First-principles data

[r2SCAN] Ca2Ni4ZnSb3 (P-4m2, #115): unscreened plasma energy of free electrons = 4.09 eV, least unscreened plasma energy over polarisations = 3.33 eV, lowest plasmon = 14.63 eV, plasmonic quality −ε1/ε2 at 633 nm = 0.26, sunlight absorbed by an opaque piece = 43 %, daylight through a 10 nm film = 39 %
[r2SCAN] Ca2IrB10 (Pbam, #55): unscreened plasma energy of free electrons = 2.96 eV, least unscreened plasma energy over polarisations = 2.31 eV, lowest plasmon = 18.05 eV, sunlight absorbed by an opaque piece = 63 %, daylight through a 10 nm film = 39 %, width of hyperbolic range = 0.00 eV